Calculated properties

With r2SCAN-L, we obtain for a Ta-for-Hf substitution in K2HfPoO6 (space group Fm-3m) (substituted fraction x = 1/4) a substitution energy of 0.69 eV.

Calculations on a Zn-for-Al substitution (10-fold site) in LaMn4Al8 (space group C2/m) (substituted fraction x = 1/16) with DFT-HSE06 (remark: not the ground state) yield a substitution energy of 0.19 eV.

With DFT-PBEsol, we obtain for a F-for-P substitution in molybdenum phosphide (space group P3m1) (substituted fraction x = 1/18) a substitution energy of 1.33 eV.

Calculations on a Se-for-O substitution in tetragonal CuRh2O4 (substituted fraction x = 1/16) with DFT (LDA) (remark: doubtful: it includes the strain energy of another functional's geometry) yield a substitution energy of 2.69 eV.

With vdW-DF2, we obtain for a Se-for-S substitution (site 1 of 3) in a sheet of ordered InGaS1.5Te1.5 (substituted fraction x = 1/6) (remark: doubtful: it includes the strain energy of another functional's geometry) a substitution energy of 0.29 eV.

Calculations on a Hf-for-Zr substitution in ZrNi4P2 (space group P42/mnm) (substituted fraction x = 1/4) with r2SCAN+SOC yield a substitution energy of 0.35 eV.

With PET-OMat-S (machine-learned potential), we obtain for Na substituting for Zr in HfZrAg (space group I4mm) (1 in 9) a substitution energy of 2.12 eV.

Calculations on a Br-for-As substitution in zinc blende gallium arsenide (substituted fraction x = 1/27) with DFT (LDA) (remark: doubtful) yield a substitution energy of 0.87 eV.

Calculations on a Br-for-S substitution (site 3 of 4) in Hf3NbS8 (space group P-3m1) (substituted fraction x = 1/24) with rVV10 yield a substitution energy of 0.27 eV.

Calculations on a Cu-for-Mg substitution in MgRh3B (space group C2) (substituted fraction x = 1/6) with DFT-PBEsol yield a substitution energy of 1.31 eV.

Calculations on Cu substituting for Ga in Y2GaSi2 (space group P4/mbm) (1 in 6) with DFT-r2SCAN (remark: doubtful) yield a substitution energy of 0.14 eV.

Calculations on a Cd-for-Al substitution in HfRh4Zn2Al (space group P4/mmm) (substituted fraction x = 1/4) with PET-OMat-S (machine-learned potential) yield a substitution energy of 2.16 eV.

Calculations on a Ga-for-Au substitution (6-fold site) in Au7InSn2Sb2 (space group Fmmm) (substituted fraction x = 1/14) with DFT-r2SCAN (remark: doubtful) yield a substitution energy of 0.18 eV.

Calculations on a Mo-for-Si substitution in epsilon-iron monosilicide (space group P213) (substituted fraction x = 1/16) with MS0 (remark: doubtful: it includes the strain energy of another functional's geometry) yield a substitution energy of 3.07 eV.

Calculations on a Sn-for-Si substitution in Mn5Si3-type Y5Si3 (substituted fraction x = 1/12) with DFT-HSE06 yield a substitution energy of 0.00 eV.

Calculations on a Cd-for-In substitution (site 2 of 3) in In3Al4As5Sb2 (space group Cm) (substituted fraction x = 1/9) with SCAN (remark: doubtful: it includes the strain energy of another functional's geometry) yield a substitution energy of 0.89 eV.

Calculations on a Cd-for-Ag substitution in La4Au3Ag (space group Pm) (substituted fraction x = 1/4) with r2SCAN+rVV10+SOC (remark: doubtful: it includes the strain energy of another functional's geometry) yield a substitution energy of 0.06 eV.

Calculations on a Rb-for-K substitution in KTlCl2 (space group R3m) (substituted fraction x = 1/7) with DFT-r2SCAN yield a substitution energy of 0.05 eV.

Calculations on a Hg-for-Au substitution in Mg2AuGa2 (space group C2/m) (substituted fraction x = 1/6) with DFT-PBEsol yield a substitution energy of 0.90 eV.

Calculations on Fe substituting for Ge in beta-Ge3N4 (space group P63/m) (1 in 18) with DFT-HSE06 yield a substitution energy of 2.23 eV.

With r2SCAN+rVV10, we obtain for a Zn-for-In substitution in MgCu4In (space group F-43m) (substituted fraction x = 1/4) a substitution energy of 0.50 eV.

With optB88-vdW, we obtain for a Bi-for-Ru substitution in ordered Ba0.5Sr0.5RuO3 (space group I-42m) (substituted fraction x = 1/6) (remark: doubtful: it includes the strain energy of another functional's geometry) a substitution energy of 0.76 eV.

Calculations on a Pb-for-Ga substitution in Sc2AgGa (space group Fm-3m) (substituted fraction x = 1/8) with DFT-HSE06 yield a substitution energy of 0.48 eV.

With DFT-PBEsol, we obtain for a La-for-Gd substitution in GdAg2 (space group I4/mmm) (substituted fraction x = 1/9) a substitution energy of 0.33 eV.

Calculations on a Mg-for-Pd substitution in FeSi-type PdAl (substituted fraction x = 1/16) with SevenNet-l3i5 (machine-learned potential) yield a substitution energy of 1.50 eV.

With DFT-PBEsol, we obtain for Se substituting for P in NiAs-type AlP (space group P63/mmc) (1 in 18) (remark: doubtful) a substitution energy of -0.77 eV.

With SG4, we obtain for an In-for-Pt substitution (site 3 of 5) in ordered PtS0.8SeTe0.2 (space group P3m1) (substituted fraction x = 1/15) (remark: doubtful: it includes the strain energy of another functional's geometry) a substitution energy of 0.08 eV.

With SevenNet-0 (machine-learned potential), we obtain for a P-for-O substitution (2-fold site) in lithium niobate (space group Pm) (substituted fraction x = 1/18) a substitution energy of 4.89 eV.

Calculations on a W-for-Cu substitution (next to 4 Al and 4 Cu) in D03 Cu3Al (substituted fraction x = 1/24) with r2SCAN+D3(BJ)-ATM yield a substitution energy of 2.01 eV.

Calculations on an Al-for-Sn substitution (site 1 of 3) in LaPtSn2 (space group P21/m) (substituted fraction x = 1/16) with N12 (remark: doubtful: it includes the strain energy of another functional's geometry) yield a substitution energy of -0.08 eV.

With DFT-PBEsol, we obtain for a Sr-for-Ca substitution in B1 calcium oxide (substituted fraction x = 1/27) a substitution energy of 0.73 eV.

Calculations on a Ge-for-As substitution in VMn2As (space group Fm-3m) (substituted fraction x = 1/8) with MACE-MPA-0 (machine-learned potential) yield a substitution energy of -0.30 eV.